{"formula": "cyclo[CH2CH2CH2CH2CH]* → cyclo[CH2CH2CH2CHCH]* + H* on the Si-terminated (111) surface of NiSi2", "xc": "RPBE//rev-vdW-DF2", "forward barrier Ea,fwd, referenced to the adsorbed reactant [eV]": 1.52}
{"formula": "amorphous gallium zinc oxide (Ga:Zn = 5:1 in atomic ratio) with interstitial oxygen", "case": "at a site where it rests at charge 0 as a peroxide ion, with O bonded to Ga at 1.90 Å, and O bonded to Ga at 1.92 Å, Ga at 2.01 Å", "xc": "HISS", "remark": "a learned potential made the glass; not checked against measurements, and a related check on crystals missed; a single hole may be bound too weakly; one site in one model", "effective two-electron correlation energy (U_eff) [eV]": -1.10}
{"formula": "CH3NC(CH3)NCH2* → CH3NC(CH3)NCH* + H* on Al/Ni-terminated NiAl(110)", "xc": "harmonic transition-state theory on r2SCAN+rVV10//rev-vdW-DF2", "remark": "the same calculation in rev-vdW-DF2 missed its lab check on barriers", "log10 kf(200 °C) in s⁻¹": 7.1, "log10 kf(300 °C) in s⁻¹": 8.2, "log10 kf(400 °C) in s⁻¹": 8.9, "log10 of the reverse rate constant in s⁻¹ at 300 °C, per site at unit coverages": 7.8, "log10 of the reactive sticking probability at 300 °C": 0.0}
{"formula": "wz-AlN:Mg,Zr with 8.33% Mg and 8.33% Zr as percentages of all cation sites", "case": "zero stress, single Al40Mg4Zr4N48 SQS, monodomain state", "xc": "PBEsol", "remark": "the same calculation in r2SCAN+rVV10 missed its lab check", "piezoelectric coefficient d33 [pm/V]": 10.7, "piezoelectric coefficient d31 [pm/V]": -4.1, "piezoelectric coefficient d15 [pm/V]": -3.5, "effective piezoelectric coefficient d33,f of a clamped film along c [pm/V]": 7.27}
{"formula": "a free-standing (110) film of 6 cation layers cut from tetragonal (P42/nmc) ZrO2", "case": "indexed on a 3.6 × 3.6 × 5.2 Å cell, 2×1 cell, bare, held to its symmetry", "xc": "one-shot HSE06 on r2SCAN+rVV10 orbitals and geometries", "remark": "this method missed its lab check; keeps its phase only while its symmetry is held; the k-mesh can miss a band edge", "ionisation energy from the bulk band edge (mean of both faces) [eV]": 9.21}
{"formula": "Cu3Au-type Mg3In", "xc": "r2SCAN", "a-axis lattice constant [Å]": 4.463}
{"formula": "In vacancy with added H near the amorphous HfO2/amorphous In3GaZn2O8 interface", "case": "d_int = 3.2 Å (in a-In3GaZn2O8, from interface #1)", "xc": "HSE06", "remark": "one site in one model; not checked against measurements", "binding energy (positive if bound) relative to interstitial H 6.3 Å into the amorphous In3GaZn2O8, Fermi level at mid-gap of amorphous In3GaZn2O8 [eV]": 0.64, "hydrogen binding energy with respect to interstitial H 6.3 Å into amorphous In3GaZn2O8 (positive = bound), Fermi level at the conduction-band minimum of amorphous In3GaZn2O8 [eV]": 1.32}
{"formula": "boron-doped 4H-SiC (P6_3mc) containing 1.3×10²¹ cm⁻³ of substitutional B_C (2.78% of that sublattice)", "case": "charge-neutral periodic doping, quasicubic site bonded to 4 silicon atoms, cell fixed to the undoped r2SCAN lattice, dopant site symmetry 3m, no spin-orbit interaction", "xc": "r2SCAN", "remark": "not checked against measurements; another form is close in energy, and other methods may prefer it; its carriers are neither clearly free nor bound; the valence band edge is ill-defined", "theoretical mean energy of the in-gap dopant band (minority spin, VBM = 0) [eV]": 0.21, "theoretical lower edge of the spin-down (minority) in-gap impurity band relative to EV [eV]": -0.14, "theoretical in-gap impurity band (IB) upper edge for minority spin (VBM = 0) [eV]": 0.43, "minority-spin (↓) in-gap IB filling [%]": 40, "B site-projected character of the minority-spin impurity band (IB) within the bandgap [%]": 19, "contribution from the neighbours of B to the impurity band in the band gap (minority spin) [%]": 19}
{"formula": "aqueous [In(C3H4N2)(H2O)5]³⁺", "case": "octahedral, singlet, ligand bound by 1 ring N, protonated at ring N; ligand, in any protonation state: imidazole", "xc": "ωB97M-V/SMD//B3LYP-D4 with no outer waters", "In–N(ring) WBI": 0.45, "Wiberg bond index (WBI) of the In–water bond": 0.31}
{"formula": "vanadium disilicide (VSi2)", "sg": "P6_222, hexagonal", "case": "Si-site Ge", "xc": "PBEsol", "remark": "not checked against measurements", "defect formation energy relative to the lowest-energy Ge site at the V-rich limit where a native defect becomes spontaneous [eV]": 0.00, "defect formation energy relative to the lowest-energy Ge site at the Si-rich limit where a native defect becomes spontaneous [eV]": 0.00, "formation energy relative to the most stable Ge site, at the midpoint of the chemical potential range [eV]": 0.00}
{"formula": "layered hexagonal (held flat) Ga0.75Sc0.25N with In on 16.7% of the cation sites", "case": "stress-free, one quasi-random Ga28Sc12In8N48 cell", "xc": "HSE06 on r2SCAN+rVV10 geometries", "remark": "this method missed its lab check", "theoretical E_gap (counting any defect levels) [eV]": 2.40}
{"formula": "reaction Ru(acac)2(CO)2(g) + 5 H2(g) → Ru(s) + 6 CO(g) + 6 CH4(g)", "case": "acac: acetylacetonate", "xc": "RPBE//rev-vdW-DF2", "remark": "this method missed its lab check, putting depositions too far uphill", "ΔEel for the reaction [eV]": -0.15, "ΔG at 200 °C with each gas at 1 bar [eV]": -4.80, "ΔG at 300 °C with each gas at 1 bar [eV]": -5.79, "ΔG at 400 °C with each gas at 1 bar [eV]": -6.75}